r2SCAN+rVV10, calibrated run on LiYPtSn [F4̄3m, no. 216], element: Sn finished: tin-119 chemical isomer shift = 1.49 mm/s
r2SCAN+rVV10, calibrated run on La₃CuSnSe₇ [P6₃, no. 173] finished: tin-119 chemical isomer shift = 1.59 mm/s